Computed values

HSE06 hybrid DFT run on alpha-alumina [R-3c], point defect Rh_Al, charge -2, spin 1, about C3 symmetry, nucleus: O with 3 Al at 1.76 to 1.88 Å and 1 Rh at 2.13 Å, 2.13 Å from the atom with the most spin, mean of 3 alike finished: smallest-magnitude principal value of the ¹⁷O hyperfine tensor = -18.5 MHz, intermediate-magnitude principal value of the ¹⁷O hyperfine tensor = -18.7 MHz, ¹⁷O HFC principal value Aii (greatest in magnitude) = -33.1 MHz, A_iso^core(¹⁷O) = 3.06 MHz
HSE06 hybrid DFT run on o-hafnium oxide [Pca21], Ta_Hf–La_Hf pair, charge +1, spin 1/2, about C1 symmetry, nucleus: O with 3 Hf at 2.03 to 2.15 Å, 4.54 Å from the atom with the most spin (remark: a lower, rearranged state exists; the electron may be partly the host's own) finished: smallest-magnitude principal value of the ¹⁷O hyperfine tensor = 0.52 MHz, intermediate-magnitude principal value of the ¹⁷O hyperfine tensor = 0.60 MHz, ¹⁷O HFC principal value Aii (greatest in magnitude) = -10.2 MHz, A_iso^core(¹⁷O) = 2.93 MHz